Simulation summary

Formula	Symmetry	Case	Functional	Remark	Result	experimental value
RuNbTe4	-	sheet, on the lattice of TaNbTe4	GGA-PBEsol	-	D(E) averaged from about 0.2 eV below to about 0.2 eV above EF 0.258 states/eV per atom	-
AuCoSb4	C2/m, No. 12	-	rev-vdW-DF2	-	D(E) averaged from about 0.2 eV below to about 0.2 eV above EF 0.565 states/eV per atom	-
InTaScC	P63mc, No. 186	+1.6% biaxial strain in the (0001) plane	GGA-PBEsol	-	D(E) averaged from about 0.2 eV below to about 0.2 eV above EF 0.274 states/eV per atom; strain energy 7.838 meV atom⁻¹; average of the two in-plane principal stresses (tension taken as positive) 4.972 GPa	-
CuZr	Cmcm	-	GGA-PBEsol	-	D(E) averaged from about 0.2 eV below to about 0.2 eV above EF 0.927 states/eV per atom; energy relative to the CsCl-type phase -26.74 meV atom⁻¹	-
ReSSe	-	atomically thin sheet, on the lattice of WSSe	r²SCAN	-	D(E) averaged from about 0.2 eV below to about 0.2 eV above EF 1.300 states/eV per atom	-
Pd4GeHf	P-6m2	-	PBE+rVV10L	-	D(E) averaged from about 0.2 eV below to about 0.2 eV above EF 0.585 states/eV per atom	-
Ti2CS2	I4/mmm, No. 139	-1% biaxial strain in the (001) plane	optB88-vdW	doubtful	D(E) averaged from about 0.2 eV below to about 0.2 eV above EF 0.223 states/eV per atom	-
La2AsN2	I4/mmm, No. 139	at 2 GPa	r2SCAN+rVV10	doubtful	D(E) averaged from about 0.2 eV below to about 0.2 eV above EF 0.828 states/eV per atom	-
TiW	Pm-3m	-	GGA-PBE	-	D(E) averaged from about 0.2 eV below to about 0.2 eV above EF 1.689 states/eV per atom; average band velocity magnitude at EF 4.409 10⁵ m/s; structural energy difference relative to the P4/mmm form -48.74 meV atom⁻¹	-
Au4NCl	I-4m2, No. 119	-	DFT-LDA	-	D(E) averaged from about 0.2 eV below to about 0.2 eV above EF 0.200 states/eV per atom	-
TaAlS4	Cmmm, No. 65	-2% uniaxial strain along [100]	GGA-PBEsol	-	D(E) averaged from about 0.2 eV below to about 0.2 eV above EF 0.159 states/eV per atom; strain energy 6.571 meV atom⁻¹; applied uniaxial stress (σ > 0 for tension) -5.300 GPa	-
Al2In2NSb3	R3m, No. 160	-	r²SCAN	-	D(E) averaged from about 0.2 eV below to about 0.2 eV above EF 0.140 states/eV per atom	-
InTe	Fm-3m	at 3 GPa	GGA-PBEsol	-	D(E) averaged from about 0.2 eV below to about 0.2 eV above EF 0.457 states/eV per atom	-
TiHf2CN2	P3m1, No. 156	-	GGA-PBEsol	-	D(E) averaged from about 0.2 eV below to about 0.2 eV above EF 0.304 states/eV per atom	-
WNbS4	P-6m2, No. 187	+3% biaxial strain in the (0001) plane	GFN1-xTB (tight binding)	-	D(E) averaged from about 0.2 eV below to about 0.2 eV above EF 0.797 states/eV per atom; strain energy 17.47 meV atom⁻¹; average of the two in-plane principal stresses (tension taken as positive) 5.129 GPa	-
Sn8HgAu	C222, No. 21	-0.8% uniaxial strain along [100]	vdW-DF2	doubtful	D(E) averaged from about 0.2 eV below to about 0.2 eV above EF 0.511 states/eV per atom	-
simple cubic Ge	Pm-3m	-	GGA-PBEsol	-	D(E) averaged from about 0.2 eV below to about 0.2 eV above EF 0.458 states/eV per atom; average band velocity magnitude at EF 14.48 10⁵ m/s; G_VRH 26.16 GPa; VRH Young's modulus 70.86 GPa; single-crystal elastic constant C11 175.6 GPa; single-crystal elastic constant C12 33.95 GPa	Ge (Fd-3m): shear modulus 55 GPa (polycrystal, 298 K), Young's modulus 133 GPa (polycrystal, 298 K)
GeBiGaS4	I-4m2	on the lattice of GeBiSbS4	DFT-LDA	doubtful	D(E) averaged from about 0.2 eV below to about 0.2 eV above EF 0.111 states/eV per atom	-
Ni2LaGe2	I4/mmm, No. 139	+1% uniaxial strain along [001], other dimensions held	GGA-PBEsol	-	D(E) averaged from about 0.2 eV below to about 0.2 eV above EF 0.807 states/eV per atom; strain energy 0.920 meV atom⁻¹; applied uniaxial stress (σ > 0 for tension) 1.532 GPa	-
CSi3	P-4m2, No. 115	+0.75% shear strain between [100] and [001]	r²SCAN	-	D(E) averaged from about 0.2 eV below to about 0.2 eV above EF 0.101 states/eV per atom	-
HfVSSe3	P3m1, No. 156	-	r2SCAN+rVV10	-	D(E) averaged from about 0.2 eV below to about 0.2 eV above EF 0.294 states/eV per atom; spin polarization P close to the Fermi level 77.63 %; maximum spin magnetic moment on a single atom 1.384 μB	-
ZrWSSe3	P3m1, No. 156	-	PBE+D3(BJ)	doubtful	D(E) averaged from about 0.2 eV below to about 0.2 eV above EF 0.185 states/eV per atom	-
AuCuV2Te4	P-6m2	at 15 GPa	GGA-PBE	-	D(E) averaged from about 0.2 eV below to about 0.2 eV above EF 0.457 states/eV per atom	-
ordered Nb0.25Ta0.75	Cmmm, No. 65	-	r2SCAN+SOC	-	D(E) averaged from about 0.2 eV below to about 0.2 eV above EF 1.397 states/eV per atom; average band velocity magnitude at EF 4.493 10⁵ m/s	-
Hg3PAs	P-6m2	on the lattice of Cd3PAs	GGA-PBEsol	-	D(E) averaged from about 0.2 eV below to about 0.2 eV above EF 0.265 states/eV per atom	-
GaAlMn6C2	Fm-3m, No. 225	no spin	r²SCAN	-	D(E) averaged from about 0.2 eV below to about 0.2 eV above EF 1.643 states/eV per atom	-
CrMo2WN4	P-3m1, No. 164	-	GGA-PBE	-	D(E) averaged from about 0.2 eV below to about 0.2 eV above EF 0.490 states/eV per atom	-
CrTa2Si6	C222, No. 21	-	GGA-PBE	-	D(E) averaged from about 0.2 eV below to about 0.2 eV above EF 0.399 states/eV per atom	-
RuTiPb2O6	I4/m, No. 87	-0.8% uniaxial strain along [001]	r²SCAN	-	D(E) averaged from about 0.2 eV below to about 0.2 eV above EF 0.241 states/eV per atom; spin polarization P close to the Fermi level -100 %; maximum spin magnetic moment on a single atom 1.104 μB; strain energy 0.552 meV atom⁻¹; applied uniaxial stress (σ > 0 for tension) -1.772 GPa	-
ordered MnHg0.5Cd0.5	Fm-3m, No. 225	-2.4% uniaxial strain along [111]	DFT-LDA	-	D(E) averaged from about 0.2 eV below to about 0.2 eV above EF 0.544 states/eV per atom; average band velocity magnitude at EF 4.423 10⁵ m/s; maximum spin magnetic moment on a single atom 4.068 μB	-
titanium carbide	Fm-3m, No. 225	on the lattice of VC	r²SCAN	-	D(E) averaged from about 0.2 eV below to about 0.2 eV above EF 0.120 states/eV per atom; G_VRH 258.1 GPa; VRH Young's modulus 644.3 GPa; single-crystal elastic constant C11 885.0 GPa; single-crystal elastic constant C12 196.5 GPa; single-crystal elastic constant C44 212.6 GPa	unstrained TiC (NaCl structure, Fm-3m): C11 500 GPa, C12 113 GPa; unstrained TiC (cubic, Fm-3m): C44 175 GPa (single crystal, 298 K); unstrained TiC (face centered cubic, Fm-3m): shear modulus 186 GPa; unstrained TiC (rocksalt, Fm-3m): Young's modulus 430 GPa
rock-salt NbC	Fm-3m	-	GGA-PBE	-	D(E) averaged from about 0.2 eV below to about 0.2 eV above EF 0.362 states/eV per atom; average band velocity magnitude at EF 8.192 10⁵ m/s	-